We ran r2SCAN+U on MnCrWO6 [P-1] and found that its Mn spin moment magnitude (with SOC) is 3.47 Bohr magnetons and its Cr spin moment magnitude (with SOC) is 2.32 Bohr magnetons.

When MoTlNa2F6 [P21/c, monoclinic] is calculated with r2SCAN+U, the Mo spin moment magnitude (with SOC) is 1.72 Bohr magnetons and the spin contribution to the total magnetic moment with SOC is 3.00 μB per formula unit.

When PuNa3I6 [C2, monoclinic] is calculated with r2SCAN+rVV10, the Pu spin moment magnitude (with SOC) is 4.76 Bohr magnetons.

We ran r2SCAN meta-GGA on Pu3NpRb4O12 [Immm, orthorhombic] and found that its Np spin moment magnitude (with SOC) is 0.94 Bohr magnetons.

We ran r2SCAN+U on Pu3U2O10 [C2/m, monoclinic] and found that its U spin moment magnitude (with SOC) is 1.47 Bohr magnetons, its Pu spin moment magnitude (with SOC) is 3.58 Bohr magnetons and its spin contribution to the total magnetic moment with SOC is 15.36 μB per formula unit.

When RuCrSb6 [C2/m, monoclinic] is calculated with r2SCAN+rVV10, the Cr spin moment magnitude (with SOC) is 3.12 Bohr magnetons and the spin contribution to the total magnetic moment with SOC is 3.25 μB per formula unit.

When Hf4NiIr3 [I4/mmm] is calculated with r2SCAN meta-GGA, the Ni spin moment magnitude (with SOC) is 0.27 Bohr magnetons and the spin contribution to the total magnetic moment with SOC is 0.30 μB per formula unit.

We ran r2SCAN meta-GGA on ReEuH9 [P63/mmc, hexagonal] and found that its Eu spin moment magnitude (with SOC) is 6.73 Bohr magnetons and its spin contribution to the total magnetic moment with SOC is 6.98 μB per formula unit.

We ran r2SCAN+U on NpIn2NaBr6 [R3, rhombohedral] and found that its Np spin moment magnitude (with SOC) is 3.64 Bohr magnetons and its spin contribution to the total magnetic moment with SOC is 3.88 μB per formula unit.

We ran r2SCAN+rVV10 on NpTl3Sb3S8 [R-3m, rhombohedral] and found that its Np spin moment magnitude (with SOC) is 2.80 Bohr magnetons.

When K3NpZr2Te6 [P-1] is calculated with r2SCAN+rVV10, the Np spin moment magnitude (with SOC) is 3.70 Bohr magnetons, the Zr spin moment magnitude (with SOC) is 0.54 Bohr magnetons and the spin contribution to the total magnetic moment with SOC is 5.77 μB per formula unit.

When NpPbNa2Br8 [P2/m, monoclinic] is calculated with r2SCAN+U, the Np spin moment magnitude (with SOC) is 2.85 Bohr magnetons and the spin contribution to the total magnetic moment with SOC is 2.88 μB per formula unit.

When VCs2I2Br4 [I4/mmm, tetragonal] is calculated with r2SCAN+U+rVV10, the V spin moment magnitude (with SOC) is 1.15 Bohr magnetons and the spin contribution to the total magnetic moment with SOC is 1.02 μB per formula unit.

We ran r2SCAN meta-GGA on IrPuSrO6 [P-31c, trigonal] and found that its Pu spin moment magnitude (with SOC) is 2.56 Bohr magnetons and its Ir spin moment magnitude (with SOC) is 0.69 Bohr magnetons.

We ran r2SCAN meta-GGA on RhRu2NpB2 [Cmmm, orthorhombic] and found that its Np spin moment magnitude (with SOC) is 3.29 Bohr magnetons, its Ru spin moment magnitude (with SOC) is 0.18 Bohr magnetons and its spin contribution to the total magnetic moment with SOC is 3.34 μB per formula unit.

When Ir5MoV4 [P4/mmm, tetragonal] is calculated with r2SCAN meta-GGA, the V spin moment magnitude (with SOC) is 0.72 Bohr magnetons and the spin contribution to the total magnetic moment with SOC is 3.07 μB per formula unit.

We ran r2SCAN meta-GGA on PuRbP2S7 [P21/c, monoclinic] and found that its Pu spin moment magnitude (with SOC) is 4.63 Bohr magnetons and its spin contribution to the total magnetic moment with SOC is 4.86 μB per formula unit.

We ran r2SCAN+U on NpTl2LiCl6 [P21/c, monoclinic] and found that its Np spin moment magnitude (with SOC) is 3.57 Bohr magnetons and its spin contribution to the total magnetic moment with SOC is 3.88 μB per formula unit.

We ran r2SCAN+U on MnCmTeO6 [C2/c, monoclinic] and found that its Mn spin moment magnitude (with SOC) is 3.37 Bohr magnetons and its absolute local spin moment on curium including SOC is 6.25 Bohr magnetons.

We ran r2SCAN meta-GGA on VTe4O12 [P1] and found that its V spin moment magnitude (with SOC) is 0.70 Bohr magnetons.

We ran r2SCAN+U on PuPdNiO6 [P-31c, trigonal] and found that its Ni spin moment magnitude (with SOC) is 1.68 Bohr magnetons, its Pu spin moment magnitude (with SOC) is 1.94 Bohr magnetons and its spin contribution to the total magnetic moment with SOC is 3.83 μB per formula unit.

We ran r2SCAN+rVV10 on BiGd3O4Br4 [Amm2, orthorhombic] and found that its Gd spin moment magnitude (with SOC) is 6.82 Bohr magnetons.

We ran r2SCAN+U+rVV10 on Mn2TlK3Br8 [P-3m1, trigonal] and found that its Mn spin moment magnitude (with SOC) is 4.36 Bohr magnetons.

We ran r2SCAN meta-GGA on Nb2PuCs3O8 [P-3m1, trigonal] and found that its Pu spin moment magnitude (with SOC) is 4.24 Bohr magnetons.

We ran r2SCAN+rVV10 on Tl3NpCl6 [P21/c] and found that its Np spin moment magnitude (with SOC) is 3.54 Bohr magnetons and its spin contribution to the total magnetic moment with SOC is 3.88 μB per formula unit.

When AmCu6O8Cl [Fm-3m, cubic] is calculated with r2SCAN meta-GGA, the Am spin moment magnitude (with SOC) is 4.45 Bohr magnetons and the spin contribution to the total magnetic moment with SOC is 5.83 μB per formula unit.

When Ir2NiCr [I4/mmm, tetragonal] is calculated with r2SCAN meta-GGA, the Cr spin moment magnitude (with SOC) is 2.11 Bohr magnetons, the Ni spin moment magnitude (with SOC) is 0.78 Bohr magnetons, the Ir spin moment magnitude (with SOC) is 0.45 Bohr magnetons and the spin contribution to the total magnetic moment with SOC is 0.54 μB per formula unit.

When Al5Mn2Ta [I4/mmm, tetragonal] is calculated with r2SCAN meta-GGA, the Mn spin moment magnitude (with SOC) is 2.79 Bohr magnetons and the spin contribution to the total magnetic moment with SOC is 5.16 μB per formula unit.

We ran r2SCAN meta-GGA on Pt2Rh5Mn [I4/mmm, tetragonal] and found that its Mn spin moment magnitude (with SOC) is 3.65 Bohr magnetons.

When Hg2AgF6 [P42/mnm, tetragonal] is calculated with r2SCAN meta-GGA, the Ag spin moment magnitude (with SOC) is 0.53 Bohr magnetons.

We ran r2SCAN meta-GGA on Au2MnMg [Fm-3m, cubic] and found that its Mn spin moment magnitude (with SOC) is 4.22 Bohr magnetons and its spin contribution to the total magnetic moment with SOC is 4.31 μB per formula unit.

We ran r2SCAN+rVV10 on LiCr5Te8 [F-43m] and found that its Te spin moment magnitude (with SOC) is 0.20 Bohr magnetons and its spin contribution to the total magnetic moment with SOC is 15.24 μB per formula unit.